Simulation summary

Q: What does DFT-LDA give for SnPbGe10 (Cm) (remark: doubtful: it includes the strain energy of another functional's geometry)?
A: The energy of mixing from SnGe5 and PbGe5 in the P3m1 structure is 1.026 meV/atom.